DFT results

antipolar orthorhombic (Pbca) Hf0.5Zr0.5O2 with Ga on 6.25% of the cation sites and compensating vacancies on 1.56% of the O sites, clamped to the polar phase's (111) plane at -1% biaxial strain, in its own lowest orientation, one quasi-random Hf15Zr15Ga2O63 cell
functional: r2SCAN+rVV10
ECN(O): 3.4
mean bond length at O sites: 2.121 Å

polar orthorhombic (Pca21) Hf0.5Zr0.5O2 with Y on 6.25% of the cation sites and compensating vacancies on 1.56% of the O sites, clamped to the polar phase's (001) plane at -1% biaxial strain, in its own lowest orientation, one quasi-random Hf15Zr15Y2O63 cell
functional: r2SCAN+rVV10
ECN(O): 3.4
mean bond length at O sites: 2.132 Å

antipolar orthorhombic Pbca Hf0.5Zr0.5O2 with a scandium cation fraction of 6.25% and a compensating oxygen-vacancy concentration of 1.56% of O sites, coherent with the (111) plane of the polar phase at 0% biaxial strain, in its own most stable orientation, one SQS supercell (Hf15Zr15Sc2O63)
functional: r2SCAN+rVV10
ECN(O): 3.4
mean bond length at O sites: 2.138 Å